LiRh(SO4)2 (C2/m)
functional: r2SCAN
per-atom electron population of the occupied Rh(4d) states: 7.3
occupied Rh 4d band center relative to the valence band maximum: -2.06 eV
per-atom electron population of the occupied S(3p) states: 1.2
occupied S 3p band center relative to the valence band maximum: -7.36 eV
per-atom electron population of the occupied O(2p) states: 4.9
occupied O 2p band center relative to the valence band maximum: -4.21 eV